First-principles data

Task: estimate the DFT-PBEsol result for the (001) face of monoclinic Fe₃Si₄ (space group C2/m) (slab thickness = 4.4 Å).
Answer: mean distance to the nearest neighbour 2.269 Å, distance between the film's outermost nuclei 2.938 Å and shortest distance between two atoms 2.243 Å

Task: estimate the DFT-PBEsol result for orthorhombic Ga₆Pd₂Ni₂Ca (space group Amm2).
Answer: theoretical band gap 0.0 eV

Q: What does DFT-HSE06 give for a neutral missing S atom (v_{S}) (next to 3 Mo) in orthorhombic Mo₃WS₄Te₄ (space group Pmm2) (calculated in a cell of 24 atoms)?
A: The theoretical widest gap near the Fermi level is 0.409 eV and the theoretical gap between filled and empty levels is 0.409 eV.

Task: estimate the WC result for the (100) face of tetragonal OsK₂RbO₄ (space group I-4m2) (slab thickness = 9.5 Å).
Answer: work function 3.1 eV